Calculated properties

We ran r2SCAN+rVV10 on a free-standing (001) slab of polar orthorhombic (Pca21) Hf0.5Zr0.5O2 with 6 cation layers (polar axis c, Hf and Zr in alternate planes, at -1.5% biaxial strain, bare, faces named by its polarization as cut) (remark: not checked against measurements; the film left that phase as it relaxed, and what it became depends on the search) and found that its mean bond length of O bound to 2 cations (at the polarization's negative face) is 2.02 Å, its mean Bader charge of O bound to 2 cations (at the polarization's negative face) is -1.28 e, its mean bond length of O bound to 3 cations (at the polarization's negative face) is 2.05 Å, its mean Bader charge of O bound to 3 cations (at the polarization's negative face) is -1.27 e, its mean bond length of O bound to 4 cations (at the polarization's negative face) is 2.23 Å and its mean Bader charge of O bound to 4 cations (at the polarization's negative face) is -1.36 e.

When a free-standing (001) slab of polar orthorhombic (Pca21) HfO2 with 5 cation layers (polar along c, both faces bare and identified by their as-cleaved polarity) is calculated with r2SCAN+rVV10 (remark: not checked against measurements; the film left that phase as it relaxed, and what it became depends on the search), the mean bond length of O bound to 2 cations (at the polarization's negative face) is 2.01 Å, the mean Bader charge of O bound to 2 cations (at the polarization's negative face) is -1.27 e, the mean bond length of O bound to 3 cations (at the polarization's negative face) is 2.08 Å and the mean Bader charge of O bound to 3 cations (at the polarization's negative face) is -1.31 e.